First-principles data

Within r²SCAN+rVV10, the 57Fe nuclear gamma resonance (NGR) spectrum of monoclinic C$_{12}$H$_{8}$FeN$_{10}$ (C2/m, monoclinic) is found to have a Fe Mössbauer isomer shift with respect to α-iron of 0.32 mm/s, a nuclear quadrupole splitting of Fe of -0.35 mm/s, a zz component of the Fe electric-field-gradient tensor in its principal axis system of -2.03 ×10²¹ V/m² and a Fe quadrupolar asymmetry parameter η$_{Q}$ of 0.56.
Within DFT (r2SCAN), the 57Fe nuclear gamma resonance (NGR) spectrum of orthorhombic MoFe$_{2}$P$_{12}$ (Pbcn, orthorhombic) is found to have a Fe Mössbauer isomer shift with respect to α-iron of -0.02 mm/s, a nuclear quadrupole splitting of Fe of 0.48 mm/s, a zz component of the Fe electric-field-gradient tensor in its principal axis system of 2.87 ×10²¹ V/m² and a Fe quadrupolar asymmetry parameter η$_{Q}$ of 0.13.
The 57Fe nuclear gamma resonance (NGR) spectrum of tetragonal Zr$_{2}$FeNiSb$_{2}$ (I$\bar{4}$2d, tetragonal) was studied in DFT (r2SCAN), where its Fe Mössbauer isomer shift with respect to α-iron equals 0.16 mm/s, its nuclear quadrupole splitting of Fe equals 0.06 mm/s, its zz component of the Fe electric-field-gradient tensor in its principal axis system equals 0.39 ×10²¹ V/m² and its Fe quadrupolar asymmetry parameter η$_{Q}$ equals 0.00.
The 57Fe Mössbauer spectrum of C8H16FeN4Na2O4S2 (P21/c) was studied in r²SCAN+rVV10, where its Fe Mössbauer isomer shift with respect to α-iron equals -0.08 mm/s, its nuclear quadrupole splitting of Fe equals 2.00 mm/s, its zz component of the Fe electric-field-gradient tensor in its principal axis system equals 12.0 ×10²¹ V/m² and its Fe quadrupolar asymmetry parameter η$_{Q}$ equals 0.12.
The 57Fe nuclear gamma resonance (NGR) spectrum of cubic TiFeIrAl (F$\bar{4}$3m, cubic) was studied in DFT (r2SCAN), where its Fe Mössbauer isomer shift with respect to α-iron equals 0.26 mm/s and its nuclear quadrupole splitting of Fe equals 0.00 mm/s.
Within DFT (r2SCAN), the 57Fe nuclear gamma resonance (NGR) spectrum of tetragonal FeCo$_{5}$Zn$_{2}$B$_{2}$ (P4/mbm, tetragonal) is found to have a Fe Mössbauer isomer shift with respect to α-iron of -0.22 mm/s, a nuclear quadrupole splitting of Fe of -0.48 mm/s, a zz component of the Fe electric-field-gradient tensor in its principal axis system of -2.52 ×10²¹ V/m², a Fe quadrupolar asymmetry parameter η$_{Q}$ of 0.92 and a sphere-integrated spin moment of Fe of 3.02 μ_B.
The 57Fe nuclear gamma resonance (NGR) spectrum of τ4-FeAl$_{3}$Si$_{2}$ (Pbcn, orthorhombic) was studied in DFT (r2SCAN), where its Fe Mössbauer isomer shift with respect to α-iron equals 0.13 mm/s, its nuclear quadrupole splitting of Fe equals 0.17 mm/s, its zz component of the Fe electric-field-gradient tensor in its principal axis system equals 0.97 ×10²¹ V/m² and its Fe quadrupolar asymmetry parameter η$_{Q}$ equals 0.50.
Within DFT (r2SCAN), the 57Fe nuclear gamma resonance (NGR) spectrum of orthorhombic PaFeSi (Cmcm, orthorhombic) is found to have a Fe Mössbauer isomer shift with respect to α-iron of -0.20 mm/s, a nuclear quadrupole splitting of Fe of 1.44 mm/s, a zz component of the Fe electric-field-gradient tensor in its principal axis system of 8.60 ×10²¹ V/m² and a Fe quadrupolar asymmetry parameter η$_{Q}$ of 0.12.
Within DFT (r2SCAN), the 57Fe nuclear gamma resonance (NGR) spectrum of orthorhombic Fe$_{2}$Pt$_{5}$Ge (Pbam, orthorhombic) is found to have a Fe Mössbauer isomer shift with respect to α-iron of 0.44 mm/s and a sphere-integrated spin moment of Fe of 3.40 μ_B.
Within r²SCAN+rVV10, the 57Fe nuclear gamma resonance (NGR) spectrum of triclinic C$_{16}$H$_{12}$BF$_{4}$FeNO$_{2}$ (P$\bar{1}$, triclinic) is found to have a Fe Mössbauer isomer shift with respect to α-iron of -0.02 mm/s, a nuclear quadrupole splitting of Fe of 1.41 mm/s, a zz component of the Fe electric-field-gradient tensor in its principal axis system of 8.00 ×10²¹ V/m² and a Fe quadrupolar asymmetry parameter η$_{Q}$ of 0.61.
The 57Fe nuclear gamma resonance (NGR) spectrum of triclinic C$_{16}$H$_{16}$BClFeO$_{3}$ (P$\bar{1}$, triclinic) was studied in r²SCAN+rVV10, where its Fe Mössbauer isomer shift with respect to α-iron equals -0.19 mm/s, its nuclear quadrupole splitting of Fe equals 1.64 mm/s, its zz component of the Fe electric-field-gradient tensor in its principal axis system equals 9.29 ×10²¹ V/m² and its Fe quadrupolar asymmetry parameter η$_{Q}$ equals 0.62.